First-principles data

At the PET-OMat-S (machine-learned potential) level, Co12MoTaTi2 [Fmm2] shows a compression modulus of 203 GPa. According to DFT-PBEsol, PtTa8 [Fmmm] has a compression modulus of 221 GPa.